DFT results

CuS₂ [P4̄2₁m, no. 113] / r²SCAN+rVV10 / formation energy from the elements: -0.15 eV per atom
Rb₄Ti₂NH₂OF₁₅ [P1, no. 1] / DFT-HSE06 / calculated electronic band gap: 5.48 eV
FeCo₂Rh₃ [Cmmm, no. 65] / DFT-r2SCAN / maximum magnetic moment on an individual atom: 3.40 Bohr magnetons / net magnetization: 1.61 T / absolute DOS spin polarization at E_F: 75 % / energy gain of the FM state over the most stable alternative spin configuration: 117 meV per magnetic atom
CsRb2Au3Bi2 [R-3m] / DFT-r2SCAN / calculated density: 7.67 g/cm^3 / ΔE vs. competing phases: -12 meV atom⁻¹ / cohesion energy: 2.58 eV per atom
CaScGaO4 [P212121], no spin / r²SCAN+U / calculated minimum vertical gap between the valence and conduction bands: 4.97 eV
Ti₄B₂C₃ [P3̄m1, no. 164], no spin / DFT-r2SCAN / average volume per atom: 9.6 Å³ per atom
MnPoO3 [R-3] / r²SCAN+U / B_0: 57 GPa
LiCaCuS₂ [P3m1, no. 156] / DFT-r2SCAN / calculated density: 3.31 g/cm^3 / ΔE vs. competing phases: 7 meV atom⁻¹ / cohesion energy: 4.19 eV per atom
Cs₄AgSb₂Cl₁₂(101) surface [P4/mmm, no. 123] / DFT-r2SCAN / E_vac − E_F: 5.41 eV
Co2GaTaS6 [I-4m2] / r²SCAN+rVV10 / formation energy from the elements: -0.77 eV per atom
Cu2NiCl6 [C2/m] / LDA+U, by the generalised Bloch theorem / energy lowering from the most stable collinear to a spiral spin structure, calculated with generalised Bloch boundary conditions: 0.0 meV per magnetic atom
Ba₄TiIr₂O₁₂ [R3̄m, no. 166] / PBE0 / formation energy from the elements: -2.11 eV per atom
NaMg₂AlS₄ [I4̄, no. 82] / DFT-HSE06 / calculated minimum vertical gap between the valence and conduction bands: 4.30 eV
Cr2NbN2 [P-3] / r²SCAN+rVV10 / maximum magnetic moment on an individual atom: 1.94 Bohr magnetons / net magnetization: 0.00 T / absolute DOS spin polarization at E_F: 0.00 %
InHf₃N₅ [P2₁/m, no. 11] / DFT-r2SCAN / calculated electronic band gap: 1.27 eV
Hf2SiN4 [Pnma] / DFT-r2SCAN / magnetization M: 0.00 μB/atom
ZrAu₂AsP [Pmmn, no. 59] / r²SCAN+rVV10 / magnetization M: 0.00 μB/atom
MoCrC2 [Pmm2] / DFT-PBEsol / B_0: 363 GPa
WMoRe₄C₄ [P6̄m2, no. 187] / DFT-r2SCAN / shear modulus G: 276 GPa / Young's modulus: 675 GPa
GaTiN [P4/nmm, no. 129] / DFT-r2SCAN / average volume per atom: 12.7 Å³ per atom
RhVS₄ [C222₁, no. 20] / r²SCAN+rVV10 / magnetization M: 0.00 μB/atom
CaCo₂AlSi₂ [Pmm2, no. 25] / DFT-r2SCAN / formation energy from the elements: -0.45 eV per atom
Fe₂MoO₆ [P6₃/mmc, no. 194] / r²SCAN+U / formation energy from the elements: -1.67 eV per atom
RbOs(BO₃)₂ [R3̄, no. 148] / DFT-r2SCAN / formation energy from the elements: -1.99 eV per atom
SrTiTeO₅ [P2₁/m, no. 11] / DFT-r2SCAN / calculated density: 5.24 g/cm^3 / ΔE vs. competing phases: 71 meV atom⁻¹ / cohesion energy: 5.38 eV per atom
CoCuBe [P4/mmm, no. 123] / DFT-PBEsol / calculated electronic band gap: 0.00 eV
Mg₂Mn [P4/nmm, no. 129] / DFT-r2SCAN / formation energy from the elements: 0.04 eV per atom
Y₂TiO₂N₂ [R3m, no. 160] / DFT-r2SCAN / formation energy from the elements: -2.68 eV per atom
Pt₃HgCd₂ [Cmcm, no. 63] / DFT-r2SCAN / average volume per atom: 17.2 Å³ per atom
P₃N₅ [P3̄, no. 147] / r²SCAN+rVV10 / formation energy from the elements: -0.26 eV per atom; vs experiment: P3N5 (phase not stated): formation enthalpy = -0.387 eV/atom (298 K)
Y₅B [P6₃/mmc, no. 194] / DFT-r2SCAN / formation energy from the elements: 0.10 eV per atom
ZrNi₃P [I4/mmm, no. 139] / r²SCAN+rVV10 / magnetization M: 0.00 μB/atom